{"formula": "Ag2NbVS4", "sg": "P-6m2", "xc": "r²SCAN", "S 3p PDOS per atom integrated over occupied states": 4.6, "mean energy of the filled sulfur 3p states measured from the Fermi level [eV]": -4.30}
{"formula": "BaIn3Al", "sg": "I4mm", "xc": "r²SCAN", "Ba 5p PDOS per atom integrated over occupied states": 6.0, "mean energy of the filled barium 5p states measured from the Fermi level [eV]": -14.15, "In 5s PDOS per atom integrated over occupied states": 1.1, "mean energy of the filled indium 5s states measured from the Fermi level [eV]": -5.70, "In 5p PDOS per atom integrated over occupied states": 2.2, "mean energy of the filled indium 5p states measured from the Fermi level [eV]": -2.91}
{"formula": "LiCmO2", "sg": "P2_1/c", "xc": "r²SCAN", "Cm 6d orbital occupancy per atom": 1.3, "occupied Cm 6d band center relative to the VBM [eV]": -3.08, "Cm 5f orbital occupancy per atom": 7.1, "occupied Cm 5f band center relative to the VBM [eV]": -0.97, "O 2p PDOS per atom integrated over occupied states": 5.0, "oxygen 2p band centre (filled states only, valence band top at zero) [eV]": -2.54}
{"formula": "BaC2", "sg": "C2/c", "xc": "r²SCAN", "Ba 5p PDOS per atom integrated over occupied states": 6.0, "barium 5p band centre (filled states only, valence band top at zero) [eV]": -11.17, "C 2p PDOS per atom integrated over occupied states": 3.3, "carbon 2p band centre (filled states only, valence band top at zero) [eV]": -1.39}
{"formula": "Ta6PtAl", "sg": "Pm-3", "xc": "r²SCAN", "Ta 5d PDOS per atom integrated over occupied states": 4.0, "mean energy of the filled tantalum 5d states measured from the Fermi level [eV]": -2.36, "Pt 5d PDOS per atom integrated over occupied states": 8.6, "mean energy of the filled platinum 5d states measured from the Fermi level [eV]": -4.68, "Al 3p PDOS per atom integrated over occupied states": 2.4, "mean energy of the filled aluminum 3p states measured from the Fermi level [eV]": -3.27}
{"formula": "PrMnGe", "sg": "P4/nmm", "xc": "r²SCAN", "Pr 5d PDOS per atom integrated over occupied states": 2.3, "mean energy of the filled praseodymium 5d states measured from the Fermi level [eV]": -1.88, "Mn 3d PDOS per atom integrated over occupied states": 5.5, "mean energy of the filled manganese 3d states measured from the Fermi level [eV]": -3.44, "Ge 4s PDOS per atom integrated over occupied states": 1.4, "mean energy of the filled germanium 4s states measured from the Fermi level [eV]": -8.78}
{"formula": "Ti2GaAl5", "sg": "Pbam", "xc": "r²SCAN", "Al 3p PDOS per atom integrated over occupied states": 2.2, "mean energy of the filled aluminum 3p states measured from the Fermi level [eV]": -4.41}
{"formula": "CuAu5Zn4", "sg": "P4/mmm", "xc": "r²SCAN", "Cu 3d PDOS per atom integrated over occupied states": 9.8, "mean energy of the filled copper 3d states measured from the Fermi level [eV]": -2.57, "Au 5d PDOS per atom integrated over occupied states": 9.8, "mean energy of the filled gold 5d states measured from the Fermi level [eV]": -5.09, "Zn 3d PDOS per atom integrated over occupied states": 10, "mean energy of the filled zinc 3d states measured from the Fermi level [eV]": -7.91}
{"formula": "ordered YNi2Sn0.5Ge1.5", "sg": "P-4m2", "xc": "r²SCAN", "Y 4d PDOS per atom integrated over occupied states": 2.1, "mean energy of the filled yttrium 4d states measured from the Fermi level [eV]": -2.72, "Ni 3d PDOS per atom integrated over occupied states": 8.9, "mean energy of the filled nickel 3d states measured from the Fermi level [eV]": -2.07, "Sn 5s PDOS per atom integrated over occupied states": 1.3, "mean energy of the filled tin 5s states measured from the Fermi level [eV]": -8.33}
{"formula": "VMnFeSi", "sg": "F-43m", "xc": "r²SCAN", "Si 3p PDOS per atom integrated over occupied states": 3.1, "mean energy of the filled silicon 3p states measured from the Fermi level [eV]": -4.70}
{"formula": "BaYb2Mo4O16", "sg": "C2/c", "xc": "r²SCAN", "Mo 4d PDOS per atom integrated over occupied states": 3.4, "molybdenum 4d band centre (filled states only, valence band top at zero) [eV]": -3.91, "O 2p PDOS per atom integrated over occupied states": 4.8, "oxygen 2p band centre (filled states only, valence band top at zero) [eV]": -2.22}
{"formula": "BaCuZn2", "sg": "R-3m", "xc": "r²SCAN", "Ba 5p PDOS per atom integrated over occupied states": 6.0, "mean energy of the filled barium 5p states measured from the Fermi level [eV]": -14.27, "Cu 3d PDOS per atom integrated over occupied states": 9.8, "mean energy of the filled copper 3d states measured from the Fermi level [eV]": -2.98, "Zn 3d PDOS per atom integrated over occupied states": 10, "mean energy of the filled zinc 3d states measured from the Fermi level [eV]": -7.42}